Calculated properties

compound & space group & theory & result \\
\hline
Pt3Al2 & P-3m1, trigonal & r2SCAN meta-GGA & ε2^inter(3 eV) 10; ε2^inter(5 eV) 5.9 \\
ZrAl4C4 & P-3m1, trigonal & r2SCAN meta-GGA & ε2^inter(0.5 eV) 4.3; ε2^inter(0.75 eV) 3.4; ε2^inter(1 eV) 3.8; ε2^inter(1.25 eV) 6.1; ε2^inter(1.5 eV) 6.1; ε2^inter(2 eV) 9.2 \\
Zn5Ga & P4/mmm, tetragonal & r2SCAN meta-GGA & ε2^inter(3 eV) 9.2; ε2^inter(5 eV) 1.5 \\
Ti3Fe2Sn3 & P-62m, hexagonal & r2SCAN meta-GGA & ε2^inter(3 eV) 18; ε2^inter(5 eV) 10 \\
SrCaAu2Sb2 & P-3m1, trigonal & r2SCAN+rVV10 & ε2^inter(0.5 eV) 11; ε2^inter(0.75 eV) 9.0; ε2^inter(1 eV) 7.3; ε2^inter(1.25 eV) 6.2; ε2^inter(1.5 eV) 6.9; ε2^inter(2 eV) 21 \\
NbVPd & P-1 & r2SCAN meta-GGA & ε2^inter(3 eV) 20; ε2^inter(5 eV) 10 \\
Pd6SiAs2 & P-62m & r2SCAN meta-GGA & ε2^inter(3 eV) 13; ε2^inter(5 eV) 7.2 \\
La2IrAu3Ge4 & P4mm & r2SCAN meta-GGA & ε2^inter(3 eV) 11; ε2^inter(5 eV) 8.3 \\
TaWSe4 & P-6m2 & r2SCAN+rVV10 & ε2^inter(3 eV) 14; ε2^inter(5 eV) 12 \\
Ca2ScMgO & P4/mmm, tetragonal & r2SCAN meta-GGA & ε2^inter(0.5 eV) 26; ε2^inter(0.75 eV) 24; ε2^inter(1 eV) 25; ε2^inter(1.25 eV) 18; ε2^inter(1.5 eV) 13; ε2^inter(2 eV) 9.1 \\
YCuSi & I41md, tetragonal & r2SCAN meta-GGA & ε2^inter(3 eV) 6.0; ε2^inter(5 eV) 9.7 \\
Ca2Pd2As & Immm, orthorhombic & r2SCAN meta-GGA & ε2^inter(0.5 eV) 2.7; ε2^inter(0.75 eV) 6.4; ε2^inter(1 eV) 9.9; ε2^inter(1.25 eV) 12; ε2^inter(1.5 eV) 8.4; ε2^inter(2 eV) 20 \\
Rh3AuZn4 & Pmmm, orthorhombic & r2SCAN meta-GGA & ε2^inter(3 eV) 12; ε2^inter(5 eV) 7.2 \\
Mg2Zr2C & R-3m & r2SCAN meta-GGA & ε2^inter(0.5 eV) 28; ε2^inter(0.75 eV) 50; ε2^inter(1 eV) 42; ε2^inter(1.25 eV) 48; ε2^inter(1.5 eV) 42; ε2^inter(2 eV) 18 \\
Ti4AgGaC2 & P63/mmc, hexagonal & r2SCAN meta-GGA & ε2^inter(0.5 eV) 48; ε2^inter(0.75 eV) 57; ε2^inter(1 eV) 35; ε2^inter(1.25 eV) 24; ε2^inter(1.5 eV) 17; ε2^inter(2 eV) 13 \\
BaMgPt2Zn & I-4m2, tetragonal & r2SCAN meta-GGA & ε2^inter(0.5 eV) 74; ε2^inter(0.75 eV) 52; ε2^inter(1 eV) 32; ε2^inter(1.25 eV) 23; ε2^inter(1.5 eV) 14; ε2^inter(2 eV) 13 \\
Mg5Au3In & P63/mcm, hexagonal & r2SCAN meta-GGA & ε2^inter(3 eV) 6.2; ε2^inter(5 eV) 2.9 \\
ScAuSi & Pnma, orthorhombic & r2SCAN meta-GGA & ε2^inter(0.5 eV) 23; ε2^inter(0.75 eV) 23; ε2^inter(1 eV) 28; ε2^inter(1.25 eV) 24; ε2^inter(1.5 eV) 25; ε2^inter(2 eV) 26 \\
HfSbAs & P4/nmm, tetragonal & r2SCAN meta-GGA & ε2^inter(0.5 eV) 22; ε2^inter(0.75 eV) 20; ε2^inter(1 eV) 21; ε2^inter(1.25 eV) 17; ε2^inter(1.5 eV) 18; ε2^inter(2 eV) 29 \\
Y2Pt9Zn & P4/mmm, tetragonal & r2SCAN meta-GGA & ε2^inter(3 eV) 16; ε2^inter(5 eV) 9.4 \\
Sr2Pd3ZnSb4 & P-4m2, tetragonal & r2SCAN meta-GGA & ε2^inter(3 eV) 11; ε2^inter(5 eV) 8.3 \\
TiNbAs & Pmmn, orthorhombic & r2SCAN meta-GGA & ε2^inter(3 eV) 18; ε2^inter(5 eV) 12 \\
Ni8Si2Sb & C2/m, monoclinic & r2SCAN meta-GGA & ε2^inter(3 eV) 10; ε2^inter(5 eV) 9.5 \\
Ag4Au3In & Immm & r2SCAN meta-GGA & ε2^inter(0.5 eV) 128; ε2^inter(0.75 eV) 62; ε2^inter(1 eV) 24; ε2^inter(1.25 eV) 17; ε2^inter(1.5 eV) 8.4; ε2^inter(2 eV) 4.6 \\